## MgZr$_4$(PO$_4$)$_6$ [Pc, no. 7]
r2SCAN results
electron density of states mass: 19 m_e
effective density of conduction states at 300 K: 2.1e+21 per cm³
distance to the next conduction band: 0.00 eV
hole mass: 27 m_e
hole density of states mass: 18 m_e
effective density of valence states at 300 K: 1.9e+21 per cm³